- BaZnTiSe4 in P4/nbm, (100) surface, 16.3 Å film: HISS calculated minimum direct energy gap 3.193 eV
- gray As in #166, 2D form, thickness of 3 layers: r2SCAN+D3(BJ) average nearest-neighbor distance 2.492 Å, average spacing between neighboring layers 3.911 Å
- tetragonal intermetallic CoIn5 in #140, (1 0 0) surface plane, film 6.9 angstroms in thickness: DFT-PBEsol electron work function 4.07 eV
- monoclinic intermetallic Ti2WCu4Al in #11, (1 0 0) surface plane, film 11.6 angstroms in thickness: DFT-HSE06 electron work function 3.27 eV
- monoclinic potassium thallium indium oxide (K2TlInO4) in #10: PBE0 calculated largest gap near EF 3.301 eV, calculated gap between the highest occupied and lowest unoccupied levels 3.301 eV
- trigonal Al3As3InSb in #156, (11-20) surface plane, film 4.2 angstroms in thickness: DFT (LDA) calculated minimum direct energy gap 1.924 eV
- tetragonal intermetallic ZrPt6Cu in #123, neutral Zr vacancy (V_{Zr}), relative to the pure elements, supercell of 32 atoms: DFT-PBEsol formation energy 5.50 eV
- orthorhombic ClSSc in #59, Ga on the Sc site (Ga_{Sc}), sublattice concentration 1/8: r2SCAN+D3(BJ) substitution energy E_sub 4.49 eV
- tetragonal intermetallic SrMg2PtIn in #107, (1 0 0) surface plane, film 6.6 angstroms in thickness: DFT (LDA) DOS near EF (about ±0.2 eV) 0.567 states/eV per atom
- GdTe2 in P4/nmm: DFT-r2SCAN (remark: doubtful: it includes the strain energy of another functional's geometry) E_form -1.35 eV atom⁻¹
- fluorite O2Pu, neutral O vacancy (V_{O}), O-rich environment, 24 atoms per supercell: DFT-PBEsol formation energy 4.07 eV
- monoclinic Al5As5InSb in #8, neutral As vacancy (V_{As}) (site 1 of 5), relative to the pure elements, supercell of 36 atoms: DFT-HSE06 (remark: doubtful: it includes the strain energy of another functional's geometry) formation energy 4.36 eV